Calculated properties

Rh_i in amorphous Al3O3N, q = +1 e, averaged over the simulation cells by r²SCAN (remark: a learned potential made the glass) => Bader charge of Rh (at the transition state of migration) 0.15 e, net spin moment (at the transition state of migration) 0.0 μB, distance from Rh to its nearest atom (at the transition state of migration) 2.04 Å, strain energy of the glass (at the transition state of migration) 2.78 eV
bare Rh(111), surface Rh atom (bonded to 9 Rh, and to 2 C of the adsorbate; 0.2 Å above the adsorbate-free surface's top heavy atom; one of 2 alike) beside intact adsorbed CoCp2, coverage 1.01 per nm² by r2SCAN on r2SCAN+rVV10 geometries (remark: partly dissociated, with a bond stretched by over 18%; includes a rearrangement of the slab) => Bader charge of Rh (ground state) 0.06 e, Bader charge of Rh (with the core hole, counting its charge) -0.06 e